Simulation summary

DFT (PBE) predicts that a neutral scandium vacancy defect (site 2 of 2) in ordered ScIn$_{0.5}$Ga$_{0.5}$O$_{3}$ (space group R3) (periodic cell with 40 atoms) has a cell spin magnetic moment of 3 μB and a max. atomic spin moment m$_{s}$ of 0.540 μB.